Calculations on tricarbonyl(trimethylenemethane)ruthenium adsorbed on 4H-SiC(0001) with 1 ML of OH (one atop each surface Si) (0.98 nm² surface unit cell) with r2SCAN+rVV10 (remark: on the hexagonally stacked one of this polytype's two terraces) yield a change in the surface-normal dipole moment per cell on adsorption, positive if its positive end is on the vacuum side of 0.06 e Å, a zero-point energy correction to the adsorption energy of 0.02 eV and a harmonic ΔS of adsorption at 250 °C and 1 bar of -172 J/(mol K).

With r2SCAN+rVV10, we obtain for isopropanol adsorbed on a-SiO2 (4.1 OH/nm²) (1.45 nm² surface unit cell) (remark: one patch of a glass that a learned potential made; the slab has a lower form) a change in the surface-normal dipole moment per cell on adsorption, positive if its positive end is on the vacuum side of 0.11 e Å, a zero-point energy correction to the adsorption energy of 0.06 eV and a harmonic ΔS of adsorption at 250 °C and 1 bar of -173 J/(mol K).

Calculations on aniline adsorbed on Cl/Si(100)-(2×1) at one Cl per dimer atom (1.18 nm² surface unit cell) with r2SCAN+rVV10 yield a change in the surface-normal dipole moment per cell on adsorption, positive if its positive end is on the vacuum side of -0.16 e Å, a zero-point energy correction to the adsorption energy of 0.02 eV and a harmonic ΔS of adsorption at 250 °C and 1 bar of -155 J/(mol K).

With r2SCAN+rVV10, we obtain for Mo(CO)6 adsorbed on amorphous Ta2O5 with 4.7 OH per nm² (1.27 nm² cell) (remark: one patch of a glass that a learned potential made; the slab has a lower form) a change in the surface-normal dipole moment per cell on adsorption, positive if its positive end is on the vacuum side of -0.08 e Å, a zero-point energy correction to the adsorption energy of 0.02 eV and a harmonic ΔS of adsorption at 250 °C and 1 bar of -178 J/(mol K).

With r2SCAN+rVV10, we obtain for tetrakis(dimethylamido)molybdenum adsorbed on (3 NH2 + 1 NH3) per 4 top Al atoms on AlN(0001) (1.00 nm² surface unit cell) (remark: the polar slab has an unscreened field) a change in the surface-normal dipole moment per cell on adsorption, positive if its positive end is on the vacuum side of -0.06 e Å, a zero-point energy correction to the adsorption energy of 0.01 eV and a harmonic ΔS of adsorption at 250 °C and 1 bar of -181 J/(mol K).

Calculations on HfI4 adsorbed on clean Mo(110) (1.12 nm² surface unit cell) with r2SCAN+rVV10 yield a change in the surface-normal dipole moment per cell on adsorption, positive if its positive end is on the vacuum side of 0.53 e Å, an adsorption-induced change in work function, ΔW of -0.91 eV, a zero-point energy correction to the adsorption energy of 0.01 eV and a harmonic ΔS of adsorption at 250 °C and 1 bar of -190 J/(mol K).

Calculations on H2 adsorbed on a full inhibitor layer of acetic acid (bound by AcOH + OH* → C2H3O2* + H2O; 5.4 per nm²) on amorphous Al2O3 with 7.2 OH per nm² (1.11 nm² cell) with r2SCAN+rVV10 (remark: one patch of a glass that a learned potential made; the reference surface relaxed to a lower form; the slab has a lower form) yield a change in the surface-normal dipole moment per cell on adsorption, positive if its positive end is on the vacuum side of -0.03 e Å, a zero-point energy correction to the adsorption energy of 0.06 eV and a harmonic ΔS of adsorption at 250 °C and 1 bar of -78 J/(mol K).

Calculations on H2 adsorbed on a full inhibitor layer of butanal (bound by butanal → C4H7O* + ½ H2; 3.8 per nm²) on clean Ru(0001) (1.57 nm² surface unit cell) with r2SCAN+rVV10 (remark: includes a rearrangement of the surface; the adsorbed molecule has a nearly broken bond) yield a change in the surface-normal dipole moment per cell on adsorption, positive if its positive end is on the vacuum side of 0.00 e Å, an adsorption-induced change in work function, ΔW of 0.00 eV, a zero-point energy correction to the adsorption energy of 0.12 eV and a harmonic ΔS of adsorption at 250 °C and 1 bar of -122 J/(mol K).